Calculated properties

compound, system, method, remark, ¹⁷O quadrupolar coupling constant C_Q [MHz], asymmetry parameter η of the electric field gradient tensor
a-InGaZnO₄ at a low density of 5.53 g/cm³, "O atom (bonded to 1 In and 2 Ga at 1.84 to 2.18 Å), defect-free, quenched sample 3", DFT-r2SCAN, such values missed their lab check; a learned potential made the glass, 5.66, 0.40